First-principles data

Q: What does ωB97X-D3(BJ) give for the exchange reaction AlH(CH3)2(g) + SiH2Cl2(g) → Al(CH3)2Cl(g) + SiH3Cl(g)?
A: The Al-Cl distance (new bond, first product) is 2.11 angstrom, the MBO of the newly formed Al–Cl bond in product 1 is 1.14, the Hirshfeld charge of Al in the first product is 0.58 e, the new Si–H bond length in the second product is 1.48 angstrom, the Mayer bond index for the Si-H bond formed in the second product is 0.95 and the Hirshfeld charge of the silicon atom in the second product is 0.34 e.

Q: What does PBE0-D3(BJ) give for gaseous AlCl2(NHEt)?
A: The distance from the central Al to the ligand Cl atom is 2.083 angstrom, the distance from the central Al to the ligand N atom is 1.747 angstrom, the IAO net atomic charge on the central aluminum atom is 1.10 e and the QTAIM atomic charge q(Al) at the central atom is 2.41 e.

Q: What does ωB97X-D3(BJ) give for the reactant complex (RC) for the ligand-exchange reaction MoO2Cl2 + AlH(CH3)2 → MoH(O)2Cl + Al(CH3)2Cl in the gas phase (singlet)?
A: The Al–Cl separation for the bond created by the reaction is 3.83 angstrom and the MBO(Al–Cl) for the bond formed during the reaction is 0.00.

Task: estimate the ωB97X-D3(BJ) result for the product complex for the gas-phase ligand-exchange reaction SiHCl3 + AlH(CH3)2 → SiH2Cl2 + Al(CH3)2Cl (singlet).
Answer: Al–Cl separation for the bond created by the reaction 2.15 angstrom and MBO(Al–Cl) for the bond formed during the reaction 0.99